Calculated properties

Formula; Space group; Case; lab value; Method; Néel temperature from linear-response theory [K]
Mn3Se2S; Cmcm; transition: Néel; -; r²SCAN linear response, Monte Carlo; 490
ThFeAsN; P4/nmm; -; -; r²SCAN linear response, Monte Carlo; 223
zinc-blende MnO; -; transition: Néel; MnO (Fm-3m): Néel temperature 122 K (susceptibility maximum); r²SCAN linear response, Monte Carlo; 165
K2NiF4-type La2NiO4; -; -; La2NiO4 (orthorhombic Bmab, Cmce): Néel temperature 327 K (oxygen excess near zero, sample dependent); r²SCAN linear response, Monte Carlo; 259
CsFeO2; I-42d; -; -; r²SCAN linear response, Monte Carlo; 1053
MoSiTe3; R-3; -; -; r²SCAN linear response, Monte Carlo; 204
KNaCoN; Pmmm; transition: Néel; -; PBE+U linear response, Monte Carlo; 300
BaMnCl5; Pmmm; -; -; r²SCAN linear response, Monte Carlo; 83
BaSrMn4P4; P4/mmm; transition: Néel; -; PBE+U linear response, Monte Carlo; 442